Compound, Space group, System, Method, Remark, "Equilibrium activation energy Q for diffusion via Nb vacancies in the Nb-rich limit, measured from its lowest-energy site [eV]", "N-rich equilibrium activation enthalpy of diffusion via V_Nb, with its most stable site as the zero of energy [eV]"
Nb₂N, "P3̄1m, No. 162", "Al dissolved, element-rich limits at μ_i = μ_i(pure element) or where a vacancy formation energy reaches zero, other compounds neglected", DFT (r2SCAN), this method missed its lab check, 5.90, 4.32
Nb4N3, I4/mmm, "dissolved Cu, rich limits set by the pure elements or spontaneous vacancies, ignoring other compounds", PBEsol on r2SCAN geometries, the same calculation in r2SCAN missed its lab check, 5.42, 3.38
NbN, "P6̄m2, No. 187", "Al dissolved, element-rich limits at μ_i = μ_i(pure element) or where a vacancy formation energy reaches zero, other compounds neglected", PBEsol on r2SCAN geometries, the same calculation in r2SCAN missed its lab check, 6.07, 3.41